Crystal, Symmetry, Case, Functional, Remark, Result
Ge, No. 227, "cleavage along a (111) plane doped with Sn at Ge sites, Sn areal density 1.79 nm⁻², i.e. 1 per 4 in-plane primitive cells, uncharged cell, interlayer spacing 2.46 Å at the cut", r²SCAN, -, cohesive stress at a rigid separation of 2.2 Å 2.28 GPa
Rh(111)/Pca2_1-Hf0.5Zr0.5O2(111)/Rh(111) junction in short circuit, -, "6 cation planes thick, ordered alloy, fcc Rh strained to fit the film, abrupt single-domain model, polarization counted from cubic fluorite, with 1/2 O removed for each outermost cation at its top interface, polarized toward the top interface", LDA on r2SCAN+rVV10 geometries, not checked against measurements, Δ(E_CBM − E_F) at the top interface relative to the stoichiometric termination -0.26 eV
amorphous In-Ga oxide (In:Ga = 3:1), -, "Ga atom (bonded to 4 O at 1.81 to 1.89 Å), defect-free, quenched sample 8", HSE06 on r2SCAN geometries, such values missed their lab check; a learned potential made the glass, ⁷¹Ga quadrupolar coupling constant C_Q -18.6 MHz
NbC, No. 225, "In solute, chemical potentials bounded by the elemental phases or spontaneous vacancy formation, competing compounds not considered", optB86b-vdW on r2SCAN geometries, the same calculation in r2SCAN missed its lab check; this route is in doubt, "equilibrium activation energy Q for diffusion via Nb vacancies in the Nb-rich limit, measured from its lowest-energy site 7.42 eV; equilibrium E_a for C-vacancy-assisted diffusion from the ground-state site, Nb-rich 5.60 eV; equilibrium E_a for Nb-vacancy-assisted diffusion from the ground-state site, C-rich 7.29 eV; equilibrium activation energy Q for diffusion via C vacancies in the C-rich limit, measured from its lowest-energy site 5.97 eV"
amorphous TiSi2O6, -, "one CO molecule, at one cell's bottleneck, in a ring of 2 Ti, 4 Si and 6 O atoms, centred 1.91 Å from the nearest atom of the undisturbed glass, closest contact O to O 2.55 Å", rev-vdW-DF2 on r2SCAN+rVV10 geometries, not checked against measurements; a learned potential made the glass; counted from a lower form of the glass, "diffusion barrier (highest point on the lowest-barrier path through the glass, relative to the lowest-energy site) 1.29 eV"
polar-oriented GaN with SiO2 overlayers, -, Si atom (bonded to 3 O at 1.63 to 1.65 Å and 1 Si at 2.36 Å; 1.5 Å from the defect's centre; 4.3 Å into the amorphous SiO2 from the interface at the N face (000-1) of GaN) at an O vacancy (charge 0; 4.1 Å into the amorphous SiO2 from the interface at the N face (000-1) of GaN) in a stack, HSE06 ΔSCF, atoms' shifts narrowly missed their lab check; one small model of the interface; the frozen core made Si's shifts 12% too large in test molecules, silicon 2p binding energy minus its average over the interior of the amorphous SiO2 lacking the defect -0.83 eV
bare (0001) surface of hexagonal La2O3, -, "ligand transfer O* + SOCl2 → O-SOCl* + Cl*, which hands Cl to a top La atom (originally bonded to 6 O), surface unit cell of 1.20 nm²", RPBE//r2SCAN+rVV10, not checked against measurements; a lower path may exist, E(TS) − E(adsorbed state) 0.11 eV; E_TS − E_separated reactants 0.15 eV; energy barrier for the back reaction 1.27 eV; overall energy barrier (largest energy rise from any state to any later state) 0.15 eV
hydroxylated (-111) surface of monoclinic ZrO2 with 4.5 bridging OH groups per nm², -, "Cl atom (bonded to Hf, and to Zr of the surface; accepting an H bond from O; one of 2 alike) of intact adsorbed HfCp2Cl2, coverage = 0.75/nm2", r2SCAN on r2SCAN+rVV10 geometries, "partly dissociated, with a bond stretched by over 18%; at best metastable, as a reacted form is lower; a bond of the surface opens", Bader atomic charge q(Cl) in the electronic ground state -0.73 e; q_Bader(Cl) with the core hole (hole charge included) -0.02 e; Bader electrons gained by the adsorbate upon core-hole creation (overestimates the charge transfer) 0.16